Computed values

[PET-MAD (a learned potential, unrelaxed)] wide sample 10 of the Si0.5Ge0.5/amorphous Ti0.50(Si,Ge)0.50 interface with P in place of Si at site 1 of layer 3 (surrounded by 1 Ge and 3 Si): segregation energy E_seg from the bulk = -0.285 eV
[PET-MAD (a learned potential, unrelaxed)] sample 2 of the a-Ti0.33(Si,Ge)0.67/Si0.5Ge0.5 contact stack with Sb in place of Si in the amorphous layer (site 14, coordination shell of 5 Ti, 1 Ge and 2 Si): segregation energy E_seg from the bulk = -0.361 eV
[PET-MAD (a learned potential, unrelaxed)] interstitial S in the amorphous film of an a-Ti0.50(Si,Ge)0.50/Si0.5Ge0.5 contact (site 3, 3 Ti, 1 Ge and 3 Si neighbors, sample 10): segregation energy E_seg from the bulk = 2.37 eV
[r²SCAN (VASP, relaxed)] Se substituting for Ge in plane 2 (site 3, 1 Ge and 3 Si neighbors) at the a-Ti0.33(Si,Ge)0.67/Si0.5Ge0.5 interface, sample 1: segregation energy E_seg from the bulk = -0.73 eV, electron Schottky barrier shift ΔφBn = -0.701 eV, volume change on adding the dopant = 0.364 Å^3
[PET-MAD (a learned potential, unrelaxed)] sample 19 of the junction between amorphous Ti0.50Si0.50 and the underlying Si with one Ga atom in an interstice of the film (site 1, coordination shell of 3 Ti and 6 Si): segregation energy E_seg from the bulk = 1.96 eV
[PET-MAD (a learned potential, unrelaxed)] in-film Se-on-Si substitution with 3 Ti and 3 Si neighbours at the a-Ti0.50Si0.50-on-Si contact (site 4, wide sample 1): segregation energy E_seg from the bulk = -1.23 eV
[HSE06+SOC] B for Si in plane 4 (site 3, with 4 Si as neighbours) at a contact of amorphous Ti0.50Si0.50 on Si, sample 6: segregation energy E_seg from the bulk = -0.528 eV, electron Schottky barrier shift ΔφBn = 0.817 eV
[r²SCAN (VASP, relaxed)] In-on-Si defect in atomic layer 3 (site 2, next to 4 Si atoms) of the Si/amorphous Ti0.33Si0.67 junction, sample 3: segregation energy E_seg from the bulk = -0.468 eV, electron Schottky barrier shift ΔφBn = 0.167 eV, volume change on adding the dopant = 2.27 Å^3